Calculated properties

Q: What does HSE06 give for Cd7Sn [Fm-3m] (remark: without LO-TO splitting)?
A: The highest optical phonon frequency at Γ is 125 cm-1.

Task: estimate the HSE06 result for La2Ag2SiGa [P3m1] (remark: doubtful: it includes the strain energy of another functional's geometry).
Answer: heat of formation -0.5 eV per atom

Q: What does r2SCAN give for Mo2Cr3Fe [R-3m] (at a pressure of 4 GPa)?
A: The cell parameter a is 4.672 angstrom, the lattice parameter c is 11.82 angstrom, the volumetric mass density is 8.999 g cm⁻³, the average nearest-neighbor distance ⟨dNN⟩ is 2.481 angstrom, the shortest Cr–X distance (X in the first shell) is 2.336 angstrom and the maximum distance from Cr to its first-shell neighbors is 2.388 angstrom.

Q: What does r2SCAN give for RbLiI2 [Cmcm]?
A: The cell parameter a is 4.733 angstrom, the lattice constant b is 16.23 angstrom, the lattice parameter c is 8.364 angstrom, the volumetric mass density is 3.579 g cm⁻³, the average nearest-neighbor distance ⟨dNN⟩ is 3.003 angstrom and the average distance from Rb to its 6 nearest neighbors is 3.725 angstrom.

Q: What does HSEsol give for monoclinic AlNbO4?
A: The calculated band gap is 5.1 eV.

Q: What does HSE06 give for Hf5In [P4/mmm] (on the lattice of Nb5In)?
A: The calculated band gap is 0.0 eV.

Task: estimate the PBEsol+DMFT result for PtNiAl2 [Cm].
Answer: calculated band gap 0.0 eV

Q: What does r²SCAN+SOC give for Nb6CN5 [Amm2]?
A: The volume is 12 Å³ per atom.

Task: estimate the r2SCAN result for CdZn3Se2Te2 [Cm] ((001) plane strained biaxially by +2.4%).
Answer: E(ε) − E(0) 7.311 meV/atom and average in-plane stress (tensile positive) 1.759 GPa

Q: What does LDA give for Ta2WTi [Fm-3m]?
A: The volume is 16 Å³ per atom.

Task: estimate the r²SCAN-L result for BaPH [R3m].
Answer: volume 24 Å³ per atom

Q: What does PET-MAD-S 1.6 (machine-learned potential) give for Al7P2As3Sb2 [R3m]?
A: The arithmetic mean of the Voigt and Reuss shear moduli is 36.99 GPa, the isotropic Young's modulus in the Voigt–Reuss–Hill (VRH) scheme is 93.20 GPa, the stiffness matrix element C11 is 117.5 GPa, the stiffness matrix element C12 is 40.26 GPa, the stiffness matrix element C13 is 32.67 GPa and the stiffness matrix element C33 is 135.9 GPa.

Q: What does HSE06 give for TiRhCuSn [F-43m] (remark: doubtful: the cell is unstable against strain in DFT)?
A: The bulk modulus B is 171 GPa.

Task: estimate the r²SCAN+rVV10 result for TaRu2Ag [I-4m2].
Answer: volume 15 Å³ per atom

Task: estimate the LAK result for Fe2Sn3Si [I4mm].
Answer: N(E) within ~0.4 eV of EF 0.302 states/eV per atom, electron spin polarization in an energy window around EF 12.12 % and maximum local spin moment 2.343 μ_B

Task: estimate the LDA result for Ta3Pd [Pm-3n].
Answer: volume 17 Å³ per atom

Task: estimate the SCAN result for MgWO4 [Cmcm].
Answer: heat of formation -2.6 eV per atom
As measured, MgWO4 (P2/c) has a formation enthalpy of -345.2 kcal/mol (298 K).

Task: estimate the HSE06 result for Hg2Zn4TeSSe4 [C2].
Answer: lowest optical phonon frequency at Γ (imaginary shown as negative) 24.94 cm-1

Q: What does HSE06 give for Sn6S3Te2Se [Cm]?
A: The calculated band gap is 0.4 eV.

Task: estimate the PBEsol result for LuRuIrGa2 [I-4m2].
Answer: volume 17 Å³ per atom

Task: estimate the r2SCAN result for YRu2Si2 [Fmmm].
Answer: volume 17 Å³ per atom

Task: estimate the MACE-MPA-0 (machine-learned potential) result for FeCo4Zn3 [P4/mmm].
Answer: arithmetic mean of the Voigt and Reuss shear moduli 69.81 GPa, isotropic Young's modulus in the Voigt–Reuss–Hill (VRH) scheme 183.4 GPa, stiffness matrix element C11 213.6 GPa, stiffness matrix element C12 143.8 GPa, stiffness matrix element C13 143.0 GPa and stiffness matrix element C33 193.2 GPa

Task: estimate the PBEsol result for Zr6CoSe2 [P-62m].
Answer: bulk modulus B 134 GPa

Q: What does HSE06+BSE give for Ga3AlN4 [I-42m] (-3% uniaxial strain along [001])?
A: The refractive index at 589 nm including excitonic effects is 2.344.